formula  symmetry  case  theory  remark  result
A15 Nb3Ir  -  -  r2SCAN-L  -  N(E) within ~0.4 eV of EF 0.748 states/eV per atom
MgAgO2  Cmmm, #65  -  DFT (PBEsol)  -  N(E) within ~0.4 eV of EF 0.271 states/eV per atom; Voigt–Reuss–Hill shear modulus 49.20 GPa; modulus of elasticity (Hill average) 131.7 GPa; Poisson's ratio (Hill) 0.338; polycrystalline P-wave velocity 5.880 km/s; transverse sound velocity vt of the polycrystalline aggregate 2.910 km/s
Nb2WAlC2  P63mc, #186  neutral antisite tungsten on the aluminum sublattice, supercell size: 48 atoms  OFR2  -  N(E) within ~0.4 eV of EF 0.409 states/eV per atom
Ca2Au3Ga4Al  P-4m2, #115  -  DFT (r2SCAN)  -  N(E) within ~0.4 eV of EF 0.389 states/eV per atom
Sn6Se2S3  C2, #5  -  hybrid DFT (HSE06)  -  N(E) within ~0.4 eV of EF 0.227 states/eV per atom
CuAl7  Fm-3m, #225  silver-for-copper substitution, 25% Ag doping  MGGAC  doubtful: the k-mesh, or the interpolation on it, may be too coarse  N(E) within ~0.4 eV of EF 0.303 states/eV per atom
ThAsS  P4/nmm, #129  neutral carbon at an interstitial site, supercell size: 24 atoms  SG4  -  N(E) within ~0.4 eV of EF 0.258 states/eV per atom
Sc3Te4  Cmmm  -  DFT-LDA  -  N(E) within ~0.4 eV of EF 0.423 states/eV per atom
Sc2RuZn4  P4/nmm  -  vdW-DF2  -  N(E) within ~0.4 eV of EF 0.425 states/eV per atom
Sc4CTeS  Imma  -  DFT (PBEsol)  -  N(E) within ~0.4 eV of EF 0.615 states/eV per atom
Mg3La4Co2  P2/m, #10  neutral magnesium vacancy defect (10-fold site), supercell size: 36 atoms  MS-PBEl  -  N(E) within ~0.4 eV of EF 0.915 states/eV per atom
Pt2Si  P31m  Sc substituting for Pt (4-fold site), 1 in 18  rev-vdW-DF2  -  N(E) within ~0.4 eV of EF 0.251 states/eV per atom